When RbGe (P-62m) is calculated with GGA-PBEsol (remark: doubtful), the ε(0) is 9.3.

We ran PET-OMat-S (machine-learned potential) on CsMgInBr2Cl4 (C2, #5) (remark: without LO-TO splitting) and found that its maximum zone-center phonon frequency (no LO-TO splitting) is 284 cm-1.

When Rb2AuCl (R-3m, #166) is calculated with HSE06+BSE, the Eb (lowest direct exciton) is 1.308 eV and the lowest dipole-allowed exciton energy is 2.196 eV.

When BaCu2Al (R-3m, #166) (+1.5% axial strain in the [0001] direction) is calculated with HSE (remark: without LO-TO splitting), the maximum zone-center phonon frequency (no LO-TO splitting) is 295 cm-1.

When Y2Ru4Ge2AsP (Amm2) is calculated with GGA-PBEsol (remark: doubtful: it relaxed to a cell whose proportions differ from the given one's by over 8%), the bulk modulus K is 161 GPa.

When GaAl4P5 (I-4m2) is calculated with TASK (remark: doubtful), the electron effective mass m* is 0.33 m_0.

We ran r²SCAN on TiTa2Nb5 (I4/mmm, #139) and found that its volume per atom is 17.9 Å³ per atom.

When RbK2LuBr6 (R3, #146) is calculated with r2SCAN+SOC (remark: doubtful), the direction-averaged hole mass mh (harmonic mean) is 1.584 m_0.